First-principles data

With r2SCAN meta-GGA, we obtain for diffusion of the pair of substitutional Ag and a vacancy on Si sites along the (112)[1-10] symmetric tilt grain boundary in C11b WSi2 (remark: not checked against measurements) a point-defect segregation energy from bulk WSi2 (negative if exothermic) of -2.46 eV.